Computed values

According to harmonic transition-state theory on RPBE//rev-vdW-DF2, the elementary step SiCl3N(CH3)2* + * → SiCl2N(CH3)2* + Cl* on Mo3Si(110) with Si termination has a log10 of the reverse rate constant in s⁻¹ at 300 °C, per site at unit coverages of -1.1 and a log10 of the reactive sticking coefficient at 300 °C of -17.2.
According to harmonic transition-state theory on r2SCAN+rVV10//rev-vdW-DF2, *NH2 + *O → *NH + *OH on the mixed Al/Co-terminated CoAl(110) surface (remark: the same calculation in rev-vdW-DF2 missed its lab check on barriers; the slab's lower magnetic state isn't used) has a log10 of the reverse rate constant in s⁻¹ at 300 °C, per site at unit coverages of 6.0.
At the harmonic transition-state theory on RPBE//rev-vdW-DF2 level, SiH3Cl(ads) → SiH2Cl(ads) + H(ads) on TiSi2(111) (C54 phase, Si termination, Cl precoverage 10.3 nm⁻²) (1.36 nm² surface supercell) (remark: the surface itself rearranges; the layer rearranges into a lower form than its reference; an adsorbed state may be short-lived; the layer has a lower arrangement that the search missed; counts from the reactant's rearranged layer; the top may be too high, as its layer is in a higher form than the reactant's; may include a further rebuilding of the surface) shows a log10 of the reverse rate constant in s⁻¹ at 300 °C, per site at unit coverages of -0.4.
At the harmonic transition-state theory on r2SCAN+rVV10//rev-vdW-DF2 level, the reaction chd* → cyclo[CH2CHCHCHCHCH]* + H* on Ru(0001) precovered with 9.8 O per nm² (1.02 nm² cell, chd: 1,3-cyclohexadiene) (remark: the same calculation in rev-vdW-DF2 missed its lab check on clean surfaces' barriers; an adsorbed state may be short-lived) shows a log10 of the reverse rate constant in s⁻¹ at 300 °C, per site at unit coverages of 7.6.
At the harmonic transition-state theory on RPBE//rev-vdW-DF2 level, the reaction SiH3N(C(CH3)(NCH3))(CH3)* → SiH2N(C(CH3)(NCH3))(CH3)* + H* on Cu(111) (remark: it probably has a faster way to split) shows a log10 of the reverse rate constant in s⁻¹ at 300 °C, per site at unit coverages of 6.1 and a log10 of the reactive sticking coefficient at 300 °C of -13.6.
At the harmonic transition-state theory on RPBE//rev-vdW-DF2 level, the reaction Rh(C2H4)2(acac)* → Rh(C2H4)(acac)* + C2H4* on Rh(111) (acac: acetylacetonate) (remark: it probably has a faster way to split; DFT didn't follow the whole path) shows a log10 of the reverse rate constant in s⁻¹ at 300 °C, per site at unit coverages of 5.0 and a log10 of the reactive sticking coefficient at 300 °C of -15.3.
According to harmonic transition-state theory on rev-vdW-DF2, dissociation of surface-bound cyclo[CH2CH2CH2CH2CHCH] into cyclo[CH2CH2CH2CHCHCH]* and H* on Al3Ti(110) terminated by Al (remark: this method missed its lab check on barriers; a lower minimum than the products' lies just after the saddle) has a log10 of the reverse rate constant in s⁻¹ at 300 °C, per site at unit coverages of 5.4.
According to harmonic transition-state theory on optB88-vdW//rev-vdW-DF2, the reaction Co(iPr-amd)2* → Co(CH3CH(CH2)NC(CH3)NCH(CH3)CH3)(iPr-amd)* + H* on Co/Si-terminated CoSi(100) (iPr-amd: N,N'-diisopropylacetamidinate) (remark: the same calculation in rev-vdW-DF2 missed its lab check on barriers; the barrier may be too low, as DFT didn't follow the whole path) has a log10 of the reverse rate constant in s⁻¹ at 300 °C, per site at unit coverages of 6.8 and a log10 of the reactive sticking coefficient at 300 °C of 0.0.
At the harmonic transition-state theory on rev-vdW-DF2 level, Cp–SiI bond cleavage in adsorbed cyclo[CH(SiI)CHCHCHCH] on Si-terminated tetragonal MoSi2(112) (both fragments adsorbed) (remark: this method missed its lab check on barriers; the surface itself rearranges; a lower minimum than the products' lies just after the saddle) shows a log10 of the reverse rate constant in s⁻¹ at 300 °C, per site at unit coverages of 9.7.
At the harmonic transition-state theory on RPBE//rev-vdW-DF2 level, the dissociation of adsorbed AlHCl2 into adsorbed AlCl2 and H on the Al/Ir-terminated IrAl(110) surface shows a log10 of the reverse rate constant in s⁻¹ at 300 °C, per site at unit coverages of 11.6 and a log10 of the reactive sticking coefficient at 300 °C of 0.0.
According to harmonic transition-state theory on RPBE//rev-vdW-DF2, scission of SiH3Cl* into SiH2Cl* and H* on the (011) face of PtSi terminated by Si (axes b < a < c) has a log10 of the reverse rate constant in s⁻¹ at 300 °C, per site at unit coverages of -2.1 and a log10 of the reactive sticking coefficient at 300 °C of -8.1.
According to harmonic transition-state theory on r2SCAN+rVV10//rev-vdW-DF2, the reaction HI* → H* + I* on Al/Ni-terminated NiAl(110) precovered with 10.7 O per nm² (0.94 nm² surface supercell) (remark: the same calculation in rev-vdW-DF2 missed its lab check on clean surfaces' barriers; the surface itself rearranges; the saddle is mainly another motion than the bond's breaking) has a log10 of the reverse rate constant in s⁻¹ at 300 °C, per site at unit coverages of -2.8.